First-principles data

With PBEsol on r²SCAN geometries, we obtain for Na_{i} in hexagonal NNb [P-6m2, No. 187] (remark: not checked against measurements; a structure wasn't relaxed in its final electronic state) an E_sol(Na) vs. bulk Na of 10.06 eV.

With HSE06, we obtain for the H_{i}–Ta_{Zr} pair in monoclinic O2Zr [P2_1/c, No. 14] (charge -1, spin 1/2, about C1 symmetry, nucleus: H with 1 Ta at 1.81 Å and 1 Zr at 2.18 Å, part of the defect, 1.81 Å from the atom with the most spin) a ¹H principal hyperfine coupling constant (smallest in magnitude) of -8.57 MHz, a ¹H principal hyperfine coupling constant (intermediate in magnitude) of -29.2 MHz and a largest-magnitude eigenvalue of A(¹H) of -30.6 MHz.

With r2SCAN, we obtain for a Zn atom (bonded to 4 O; 3.88 Å from the defect) at an O vacancy (charge 0; the missing O was bonded to 4 Zn; nearest metals Zn at 1.6 Å, Zn at 1.9 Å, Zn at 1.9 Å, Zn at 3.0 Å and In at 3.6 Å) in a-InGaZnO (In:Ga:Zn = 1:1:4) (remark: such values missed their lab check; a learned potential made the glass; the sign means little, as η is near 1) a C_Q(⁶⁷Zn) of 17.1 MHz and a quadrupole asymmetry parameter η of 0.90.

With rev-vdW-DF2, we obtain for outward diffusion of sulfur at the Al-terminated γ-TiAl(110) surface (indices of the four-atom cell, 1.5 S atoms/nm², from its most stable site up to 2.15 Å deep to that on the surface) (remark: not checked against measurements; metastable, as a structure with a displaced host atom lies lower; the saddle leads to a state with a displaced host atom) an energy barrier for the entire pathway, neglecting zero-point vibrational energy of 0.79 eV, a ZPE correction to Ea of -0.03 eV and a prefactor of the rate constant at 300 °C of 9.6e+12 s⁻¹.